First-principles data

Compound  Symmetry  Case  Theory  Remark  E_surf [J m⁻²]
CuRh4Sc3 (10-10) surface  R-3m, #166  3.8 Å slab  PBEsol  -  2.05
CdMg2S2Se (010) surface  Cmc2_1, #36  10.7 Å slab  PBEsol  -  0.49
hexagonal H3LaO3 (0001) surface  -  3.8 Å slab  PET-OMat-S (machine-learned potential)  -  0.30
PtFeO2  R-3m  (11-20) surface, 6.9 Å film  MACE-MPA-0 (machine-learned potential)  -  0.85
BiKS2 (10-10) surface  P-3m1, #164  10.5 Å slab  TPSS  doubtful: it includes the strain energy of another functional's geometry  0.28
Hg2SeTe2Zn (010) surface  Cm, #8  6.6 Å slab  r2SCAN  -  0.22
FeGaPt2 (100) surface  I4/mmm, #139  3.9 Å slab  PBEsol+SOC  -  1.98
AsPdRh (100) surface  P4/nmm, #129  3.9 Å slab  PET-OMat-S (machine-learned potential)  -  1.06
SnTiO3  P21/m  (010) surface, 5.6 Å film  MS1  doubtful: it includes the strain energy of another functional's geometry  0.62
Nb11W (001) surface  Immm, #71  9.8 Å slab  r2SCAN  -  2.46
CaO6Ra2W (110) surface  Fm-3m, #225  12.0 Å slab  r2SCAN  -  1.09
MoTa5W6 (001) surface  Immm, #71  6.8 Å slab  HSEsol  doubtful: it includes the strain energy of another functional's geometry  3.62
BaPtZn3  I4mm  (100) surface, 4.4 Å film  PET-OMAD-S (machine-learned potential)  doubtful: the cells may differ in a second way, such as a distortion that only some of them made, so their differences needn't come from the stated change  0.71
AsCs2F6Rb (110) surface  Fm-3m, #225  6.6 Å slab  r2SCAN-L  doubtful: it includes the strain energy of another functional's geometry  0.20
NbTi2Zn (100) surface  I4/mmm, #139  3.9 Å slab  r2SCAN  -  1.88
AlRu2Sc3 (110) surface  P4/mmm, #123  6.9 Å slab  PBEsol  -  1.92
Al2CY6 (111) surface  Fm-3m, #225  16.6 Å slab  HISS  doubtful: it includes the strain energy of another functional's geometry  1.05
Co3GeTi2 (10-10) surface  P6_3/mmc, #194  8.3 Å slab  LDA  doubtful: it includes the strain energy of another functional's geometry  2.97
LaO2TeY (100) surface  I4mm, #107  8.0 Å slab  PBEsol  -  0.93
TbNiAl2  Cmcm  (001) surface, 3.4 Å film  PBEsol  -  1.82
Fe2MnNi3 (010) surface  Amm2, #38  6.9 Å slab  HISS  doubtful: it includes the strain energy of another functional's geometry  1.32
ordered Cd0.2Zn0.8O (100) surface  I-4, #82  14.7 Å slab  MACE-MPA-0 (machine-learned potential)  -  1.27
Cu2Ge3O8 (100) surface  C2/m, #12  4.8 Å slab  HSE06  not the ground state  0.56
Be2SSe4Zn3 (010) surface  Cm, #8  7.6 Å slab  HSE06  -  0.35
Si2Ti2W (101) surface  P4/mbm, #127  10.6 Å slab  HISS+SOC  doubtful: it includes the strain energy of another functional's geometry  2.89
KLiZnO2  C2/m  (100) surface, 9.3 Å film  OFR2  doubtful: it includes the strain energy of another functional's geometry  0.69
Ir2Si (001) surface  Pnma, #62  11.5 Å slab  r2SCAN  -  2.17
GeSc5Se5 (100) surface  C2/m, #12  5.7 Å slab  HSE06  doubtful: it includes the strain energy of another functional's geometry  1.37
Ag4In2Zn (001) surface  C2/m, #12  14.6 Å slab  PET-OMat-S (machine-learned potential)  -  0.50
Mg2NbPd3 (101) surface  P4/mmm, #123  11.3 Å slab  HSE06  doubtful: it includes the strain energy of another functional's geometry  1.66
OSc2 (110) surface  I4_1/amd, #141  10.8 Å slab  PBEsol  -  1.76
Fe3Pt (100) surface  I4/mmm, #139  7.3 Å slab  MACE-MPA-0 (machine-learned potential)  -  2.12